gaseous RuMe⁻, triplet, anion of: methylruthenium
functional: PBE0-D3(BJ)//ωB97X-D3(BJ)
remark: the singlet is spin-contaminated, so the true gap is probably about twice this
electronic energy of the singlet relative to the triplet: 0.54 eV

bare W(110), reaction Mo(CO)6 → Mo(CO)5* + CO* at a full inhibitor layer of aniline (bound by aniline → C6H6N* + ½ H2; 2.0 per nm²), 1.48 nm² cell
functional: rev-vdW-DF2//r²SCAN+rVV10
remark: not checked against measurements; other bonds change too
reaction energy (from the separated reactants to the adsorbed products): -3.96 eV

stepped Si(001)-2x1:Cl surface, SB steps, rebonded edge structure, reaction SiH4(g) + Cl* → H* + SiH3Cl(g) (exchange with a surface group; the two bonds swap partners) at a surface Si atom that is rebonded to a step, 4.73 nm² cell
functional: ωB97M-V//r²SCAN+rVV10 with a CCSD(T) cluster correction
remark: not checked against measurements
adsorption energy before reaction (negative if bound): -0.33 eV
reaction energy (from the separated reactants to the separated products): -0.05 eV
reaction energy (from the separated reactants to the adsorbed products, before desorption): -0.24 eV
desorption energy of the gaseous product: 0.19 eV

freestanding (101)-oriented tetragonal HfO2 (P42/nmc) thin film with a thickness of 3 cation layers, indexed on a 3.6 × 3.6 × 5.2 Å cell, with 4 H2O taken up on each face per 45 Å² cell
functional: one-shot HSE06 on r²SCAN+rVV10 orbitals and geometries
remark: this method missed its lab check; it may have no barrier to the lower form; sensitive to the arrangement of H; only metastable; the k-mesh can miss a band edge
ionisation energy (from the bulk band edge, mean of both faces): 6.45 eV

reactant complex of the gas-phase reaction Hf(CH3)2Cp2 + Si(O)(OSiH3)2 → Hf(OSi(OSiH3)2(cyclo[CHCHCHCHCH]))(CH3)2Cp, singlet; second reactant: a molecular model of a silanone, which is an Si=O; surface modeled: silica
functional: ωB97X-D3(BJ)
Hf-C distance (bond that the reaction breaks): 2.50 Å
Hf-C Mayer bond order (bond that the reaction breaks): 1.45
Hf-O distance (bond that the reaction forms): 5.25 Å
Hf-O Mayer bond order (bond that the reaction forms): 0.00
Si-C distance (bond that the reaction forms): 2.29 Å
Si-C Mayer bond order (bond that the reaction forms): 0.33

gas-phase dissociative ionization e⁻ + GaMe2(PH3) → GaMe(PH3) + CH3⁺ + 2 e⁻
functional: CCSD(T)//ωB97X-D3(BJ)
remark: not checked against measurements
thermochemical threshold energy at 0 K: 11.35 eV

aqueous cleavage of the In-O bond of In(OH)2(H2O)-OZn(OH)(H2O)2 (a cluster model of an oxide of In, Ga, Zn or Sn, such as IGZO or ITO) by H2O2 (keeping its O-O bond), 3 further explicit waters, etchant at 1 mol/L, a path on which the metal first binds the new group
functional: ωB97M-V/SMD//B3LYP-D4
remark: this method missed its lab check; includes the metal's uptake of water; the metal may hold too few waters; forms with a further bridge, which can be much lower, were left out
Gibbs energy of the reactant complex relative to the separated reactants (25 °C): -0.1 kJ/mol
Gibbs energy of the first transition state relative to the separated reactants (In-O forms, 25 °C): 10.5 kJ/mol
Gibbs energy of the first intermediate relative to the separated reactants (with the bond whole and a new group other than water on the metal, 25 °C): 1.8 kJ/mol
Gibbs energy of the second transition state relative to the separated reactants (H transfer, 25 °C): 2.3 kJ/mol
Gibbs energy of the second intermediate relative to the separated reactants (with the bond whole and a new group other than water on the metal, 25 °C): -5.4 kJ/mol
Gibbs energy of the third transition state relative to the separated reactants (H transfer, 25 °C): 26.7 kJ/mol

the reaction CH2CCH* → CH2C* + CH* on Ru(0001)
functional: optB88-vdW//rev-vdW-DF2
remark: the same calculation in rev-vdW-DF2 missed its lab check
activation barrier from the adsorbed reactant: 0.76 eV